Q: What does GGA-PBE give for ordered Sn0.2Si0.8C (I-4m2)?
A: The computed smallest direct gap is 1.227 eV.

Task: estimate the PET-OMat-S (machine-learned potential) result for TaNb2N3 (R32).
Answer: formation energy -1.17 eV/atom

Q: What does GGA-PBEsol give for GaAlO3 (Cm) (+1.5% biaxial strain in the (001) plane)?
A: The volume is 10.2 Å³/atom.

Q: What does GGA-PBEsol give for La4Pt3O10 (I4/mmm) (remark: doubtful)?
A: The density of states within about 0.4 eV of the Fermi level is 0.143 states/eV per atom.

Task: estimate the r²SCAN result for K2CuSbCl6 (Fm-3m).
Answer: density 2.958 g/cm³, mean distance to the nearest neighbour 2.715 Å, lattice constant a 10.22 Å and mean distance from the Cl site to its 2 nearest neighbours 2.556 Å

Q: What does MACE-MPA-0 (machine-learned potential) give for GaAs (gallium monoarsenide) (+1.5% biaxial strain in the (001) plane)?
A: The energy relative to the unstrained cell is 2.730 meV/atom and the mean in-plane stress, positive in tension is 1.205 GPa.

Q: What does rev-vdW-DF2 give for BaSnO2 (P4mm)?
A: The electron effective mass is 0.42 m_e.

Task: estimate the GGA-PBEsol result for W2Mn3Si (P6_3/mmc) (-1.2% uniaxial strain along [0001]).
Answer: lattice constant a 4.750 Å, lattice constant c 7.556 Å, density 12.61 g/cm³, mean distance to the nearest neighbour 2.448 Å, shortest distance from Si to its first shell of neighbours 2.360 Å and longest distance from Si to its first shell of neighbours 2.360 Å

Task: estimate the PBE+D3(BJ) result for Hf2ZrSe6 (P-31m) (at 1.5 GPa).
Answer: volume 23.3 Å³/atom

Task: estimate the GGA-PBE result for Na6Cl5Br (Cmmm) (-1.5% biaxial strain in the (010) plane, other dimensions held).
Answer: energy relative to the unstrained cell 2.718 meV/atom and mean in-plane stress, positive in tension -0.980 GPa

Task: estimate the GGA-PBE result for delta-MoN (P63mc) (at 10 GPa, started as P63mc).
Answer: density of states within about 0.4 eV of the Fermi level 0.403 states/eV per atom and enthalpy relative to the NiAs type structure -10.29 meV/atom

Q: What does CHGNet 0.3.0+D3(BJ) (machine-learned potential) give for SrHfO3 (strontium hafnium oxide) (P4/mbm) (-1.5% uniaxial strain along [110])?
A: The energy relative to the unstrained cell is 2.434 meV/atom and the uniaxial stress, positive in tension is -3.749 GPa.

Task: estimate the GGA-PBEsol result for beta-Mg2P2O7 (C2/m) (-1.6% biaxial strain in the (001) plane) (remark: doubtful).
Answer: hole mass (harmonic mean over directions) 2.181 m_e

Q: What does GFN1-xTB (tight binding) give for TiSi4C5 (P3m1)?
A: The electron effective mass is 2.24 m_e.

Q: What does GGA-PBE give for TiW4 (C2/m) (-0.75% uniaxial strain along [010])?
A: The density of states within about 0.2 eV of the Fermi level is 0.630 states/eV per atom, the energy relative to the unstrained cell is 0.812 meV/atom and the uniaxial stress, positive in tension is -2.114 GPa.

Task: estimate the GGA-PBE result for Sr2AgInO4 (P4/mmm).
Answer: formation energy -1.78 eV/atom